Calculated properties

AlVCo2 (100) (Fm-3m), half a layer of Co termination above VAl | DFT-r2SCAN | work function 4.3 eV
RhBaN (101) (P4_2/mmc), Ba termination above RhN2 | DFT-r2SCAN | work function 2.2 eV
GaPd5P (100) (P4/mmm), Pd2Ga termination above Pd3P | DFT-r2SCAN | work function 4.3 eV
Pt3Y5 (10-11) (P6_3/mcm), Y termination above Pt | DFT-r2SCAN | work function 3.0 eV
ScY (100) (Pmma), ScY termination above ScY | DFT-r2SCAN | work function 3.6 eV
FeTi4S8 (C2/m), (11-1) surface, ending in 2 S over 2 Ti | DFT-r2SCAN | work function 5.0 eV
Al3AgSc4 (011) (Pmmm), Ag (out of ScAg) termination above ScAl | DFT-r2SCAN | work function 4.0 eV
WTa (110) (Cmmm), Ta termination above W | DFT-r2SCAN | work function 3.8 eV
Cr4ZnCuSe8 (110) (F-43m), CuZnCr2Se4 termination above 2 Se | DFT-r2SCAN | work function 5.4 eV
Cr5B3 (I4/mcm), (101) surface, ending in Cr over B and Cr | DFT-r2SCAN | work function 4.5 eV; vs experiment: Cr5B3 (I4/mcm): work function 2.74 eV (298 K)
CrB-type CoY (110) (Cmcm), Y termination above Co | DFT-r2SCAN | work function 2.7 eV
MgY2Ge2 (110) (P4/mbm), 2 Mg termination above Y | DFT-r2SCAN | work function 3.7 eV
Sc5SiSe5 (001) (C2/m), Se termination above ScSe | DFT-r2SCAN | work function 5.6 eV
Ni5P2 (10-11) (P6_3cm), Ni termination above NiP and Ni2P | DFT-r2SCAN | work function 4.9 eV
Tb16B4Br23 (110) (C2/m), 5 Br (out of 9 Br) termination above 5 Tb | r2SCAN+rVV10 | work function 4.1 eV
Rh6Mg5Y (001) (Cmmm), 3 Mg termination above 3 Rh | DFT-r2SCAN | work function 3.1 eV
Sc4GeTe3 (201) (Cmmm), Sc termination above Sc2GeTe3 | DFT-r2SCAN | work function 3.5 eV
GaRhRuTi (110) (F-43m), GaRhRuTi termination above GaRhRuTi | DFT-r2SCAN | work function 4.5 eV
kappa-Mo4Zr9B (10-10), half a layer of Zr termination above 2 Zr and 2 Zr | DFT-r2SCAN | work function 3.5 eV
ZnCuAgGeTe4 (110) (I-4), half a layer of Te termination above ZnGe | r2SCAN+rVV10 | work function 5.0 eV
MnV (100) (Pm-3m), Mn termination above V | DFT-r2SCAN | work function 3.8 eV
Pu3Si2 (P21/c), (100) surface, ending in Si over Pu | DFT-r2SCAN | work function 3.3 eV
body-centered cubic Rb (110), Rb termination above Rb | DFT-r2SCAN | work function 2.2 eV; vs experiment: Rb (Im-3m): work function 2.18 eV
inverse Heusler CoFe2Ge (111), half a layer of Fe termination above Ge | DFT-r2SCAN | work function 4.2 eV